Computed values

Compound, Symmetry, System, Method, Result
Al2BP2As, "I-4m2, No. 119", -0.8% biaxial strain parallel to (001), DSH, theoretical Eg^dir 1.697 eV
TaCr2Mn, "F-43m, No. 216", +1.2% biaxial strain parallel to (111), r²SCAN, unit-cell parameter a 5.909 Å; density ρ 10.95 g cm⁻³; average nearest-neighbor distance 2.510 Å; d_min(Cr–first shell) 2.500 Å; first-shell Cr bond distance (max.) 2.578 Å; perpendicular strain ε⊥ along the (111) normal -1.228 %
tungsten diarsenide, "C2/m, No. 12", -0.5% biaxial strain parallel to (001), r²SCAN, first-shell As bond distance (max.) 2.951 Å; perpendicular strain ε⊥ along the (001) normal 0.321 %
Rb2SrCdCl6, "Fm-3m, No. 225", -, PBEsol+D3(BJ), atomic volume 30 A^3/atom